DFT results

Ag2Co6CuIrAl6 (space group I4mm) / DFT-r2SCAN (remark: doubtful: the cell and its end members may not have kept one structure) / energy of mixing from AgCo3CuAl3 and AgCo3IrAl3 in the P4mm structure: -11.47 meV/atom